Simulation summary

HSE06 hybrid DFT run on Ni on W's site beside a vacancy of S in free-standing monolayer 2H-WS2 (remark: such sites, shapes and spins missed their lab check) finished: distance from Ni to the nearest S atom, charge state q = -1 = 2.19 Å, QB(Ni) at q = -1 = 0.55 e, total spin moment, charge state -2 = 2 μB, distance from Ni to the nearest S atom, charge state q = -2 = 2.33 Å, QB(Ni) at q = -2 = 0.67 e